Compound, Space group, Theory, B0 [GPa]
Ba8RuNb7O28, P1, DFT (r2SCAN), 50
HfTaGe, Pnma, r²SCAN+rVV10, 176
Pd2Sb3Te, P-3m1, r²SCAN+rVV10, 59
alpha-cobalt(II) metavanadate, C2/m, r²SCAN+U, 60
Y2BC2, I4/mmm, r²SCAN+rVV10, 124
1T'-tantalum(IV) telluride, C2/m, r²SCAN+rVV10, 41
PmSe, Fm-3m, DFT (r2SCAN), 81
HfCu4Au, F-43m, DFT (r2SCAN), 174